Calculated properties

SevenNet-0 (machine-learned potential) gives a Sc-for-Y substitution in CaY2Pd (space group P4/mmm, no. 123) (1 in 16) a substitutional energy of 0.1 eV.

GGA-PBEsol predicts that neutral antisite Mn on the Ni sublattice in MnPd9Ni2 (space group P4/mmm, no. 123) (48-atom cell) has an electronic density of states near the Fermi level (within about 0.4 eV) of 1.327 states/eV per atom, a spin polarization near EF of -20.84 %, a M_tot per cell of 33.89 μ_B and a largest single-site spin moment (m_max) of 3.905 μ_B.

r²SCAN predicts that a neutral Hf interstitial in Hf2ZnC (space group P21/m, no. 11) (32-atom cell) has an electronic density of states near the Fermi level (within about 0.4 eV) of 0.352 states/eV per atom.

HSE gives a neutral O-site vacancy (site 1 of 4) in TeSO4 (space group Cc, no. 9) (24-atom cell) a maximum host-atom displacement Δr_max of 0.582 angstrom.